DFT results

| Formula | Symmetry | System | Method | Remark | Result |
|---|---|---|---|---|---|
| tetragonal AgIn₅S₄Se₄ | P4̄2m, #111 | neutral missing indium atom (next to 4 S), supercell of 28 atoms | DFT-r2SCAN | doubtful | total spin magnetic moment of the cell 0.333 μ_B; maximum local spin moment 0.146 μ_B |
| monoclinic S₃Ti | P2₁/m, #11 | aluminum at the titanium position, 1 out of 8 | r²SCAN+D3(BJ) | doubtful: the moment doesn't fit the electron count, so bands are partly filled on this k-mesh | total spin magnetic moment of the cell 0.753 μ_B; maximum local spin moment 0.090 μ_B |
| monoclinic CdMg₃O₈Sn₂ | C2/m, #12 | neutral missing tin atom, supercell of 28 atoms | DFT-r2SCAN | - | total spin magnetic moment of the cell 4 μ_B; maximum local spin moment 0.768 μ_B |
| monoclinic Al₄Ga₃N₇ | C2/m, #12 | neutral missing gallium atom (site 2 of 2), supercell of 42 atoms | DFT-r2SCAN | - | total spin magnetic moment of the cell 2.997 μ_B; maximum local spin moment 0.278 μ_B |
| melilite-type CoK₂O₇V₂ | - | neutral interstitial copper, supercell of 24 atoms | DFT-PBEsol | - | total spin magnetic moment of the cell 5 μ_B; maximum local spin moment 2.254 μ_B |
| ullmannite-type IrSbSe | - | iron at the iridium position, 1 out of 8 | r²SCAN+SOC | - | total spin magnetic moment of the cell 1.012 μ_B; maximum local spin moment 1.545 μ_B; largest single-atom μ_orb (magnitude) 0.047 μ_B |
| stishovite (O₂Si) | P4₂/mnm, #136 | sodium at the silicon position, 1 out of 16 | DFT-PBEsol | doubtful: the moment doesn't fit the electron count, so bands are partly filled on this k-mesh | total spin magnetic moment of the cell 1.727 μ_B; maximum local spin moment 0.194 μ_B |
| Cd3Hg2Se2Te3 | Cm | V substituting for Cd (next to 4 Te), 1 in 9 | DFT (LDA) | doubtful: the moment doesn't fit the electron count, so bands are partly filled on this k-mesh | total spin magnetic moment of the cell 2.75 μ_B; maximum local spin moment 2.839 μ_B |
| open-framework Si (Si24) | - | cobalt on a lattice site (site 1 of 3), 1 out of 60 | PBEsol+SOC | - | total spin magnetic moment of the cell 1.017 μ_B; maximum local spin moment 0.540 μ_B; largest single-atom μ_orb (magnitude) 0.021 μ_B |
| orthorhombic O₅Ta₂ | Cmmm, #65 | carbon at the oxygen position (site 1 of 3), 1 out of 20 | DFT-PBEsol | - | total spin magnetic moment of the cell 2 μ_B; maximum local spin moment 0.996 μ_B |
| rhombohedral LaO₆Sc₃ | R3, #146 | zirconium at the lanthanum position, 1 out of 4 | DFT-PBEsol | - | total spin magnetic moment of the cell 1 μ_B; maximum local spin moment 0.215 μ_B |
| inverse perovskite InNSm₃ | - | oxygen at the nitrogen position, 1 out of 8 | DFT-HSE06 | - | total spin magnetic moment of the cell 129.3 μ_B; maximum local spin moment 5.210 μ_B |